Calculated properties

AlIn3Cu2 [Fmm2] / LDA (remark: doubtful: it includes the strain energy of another functional's geometry) / formation energy referenced to the I4/mcm phases of Al2Cu and In2Cu 46.14 meV atom⁻¹